Simulation summary

Calculations on a neutral Cu vacancy defect (VCu) in ZrCuGa [F-43m, No. 216] (Cu-rich limit) with r2SCAN yield a formation energy of 1.36 eV.

Calculations on a neutral N vacancy in Y3N2F3 [R-3m] (N-rich) with r2SCAN yield a formation energy of 4.32 eV.

Calculations on a neutral Te vacancy defect (VTe) in Al2GeTe2 [P2_1/m, No. 11] (Te-rich limit) with r2SCAN+rVV10 yield a formation energy of 3.09 eV.

Calculations on a neutral Se vacancy defect (VSe) in Sr4As2Se [I-42d, No. 122] (Se-rich limit) with r2SCAN yield a formation energy of 5.00 eV.

Calculations on a neutral O vacancy defect (VO) in Tl12Ru12O41 [Imm2, No. 44] (O-rich limit) with r2SCAN yield a formation energy of 0.53 eV.

With r2SCAN, we obtain for a neutral O vacancy defect (VO) in monoclinic zirconium dioxide (O-rich limit) a formation energy of 6.49 eV.

With r2SCAN+U, we obtain for a neutral Mo vacancy defect (VMo) in ordered ErW0.125Mo0.875O3 [P1, No. 1] (Mo-rich limit) a formation energy of 0.14 eV.

With r2SCAN, we obtain for a neutral O vacancy defect (VO) in Sr4Ga2HfWO12 [P4/m, No. 83] (O-rich limit) a formation energy of 5.50 eV.

Calculations on a neutral Si vacancy defect (VSi) in Na2Ca6Mn8H3Si15BO45 [P1, No. 1] (Si-rich limit) with r2SCAN+U yield a formation energy of 4.65 eV.

Calculations on a neutral vanadium vacancy defect (Va_V) in zircon-type yttrium orthovanadate (V-rich limit) with r2SCAN yield a formation energy of 13.72 eV.

With r2SCAN, we obtain for a neutral Cd vacancy in Cd2As2Te [P2221] (Cd-rich) a formation energy of 1.65 eV.

With r2SCAN, we obtain for a neutral Fe vacancy in Fe4AlSi3 [P4/mmm] (Fe-rich) a formation energy of 1.37 eV.

Calculations on a neutral O vacancy in Ag3Ir4O14 [R-3m] (O-rich) with r2SCAN yield a formation energy of 0.94 eV.

With r2SCAN+rVV10, we obtain for a neutral Te vacancy defect (VTe) in Bi4GeTe7 [P-3m1, No. 164] (Te-rich limit) a formation energy of 1.62 eV.

With r2SCAN, we obtain for a neutral Fe vacancy in WFePt2 [Pmmn] (Fe-rich) a formation energy of 1.45 eV.

Calculations on a neutral Te vacancy defect (VTe) in Ca4SiTe2 [Pnma, No. 62] (Te-rich limit) with r2SCAN yield a formation energy of 3.69 eV.